Simulation summary

1. α-cristobalite SiO₂(101) with 4.9 Q³ silanols/nm², Si atom (in Cl2HOSi; bonded to O and 2 Cl, and to O of the surface) of the adsorbed product of the step O-SiCl3* + H2O → O-SiCl2(OH)* + HCl (earlier: SiCl4 binds at O-H and loses Cl as HCl), coverage 0.61 per nm²: PBEsol ΔSCF on r2SCAN+rVV10 geometries (remark: not checked against measurements; the product may have lower forms) core-level Si 2p3/2 binding-energy shift (relative to Si bonded to 4 Cl in gaseous SiCl4) -1.13 eV